Simulation summary

Task: estimate the DFT-r2SCAN result for orthorhombic Sr6Ga3O (Cmc21).
Answer: bulk modulus K 24 GPa

Task: estimate the DFT-r2SCAN result for the (112) surface of tetragonal Ta5GaSn2 (I4/mcm).
Answer: E_surf 1.98 J/m²

Task: estimate the revTPSS result for orthorhombic Y5Ge4 (Pnma).
Answer: E_form -1.01 eV/atom

Q: What does DFT-r2SCAN give for tetragonal DyPd5Ga (P4/mmm)?
A: The density is 10.83 g/cm3, the ΔE vs. competing phases is 52 meV per atom and the DOS at the Fermi level is 0.29 per eV per atom.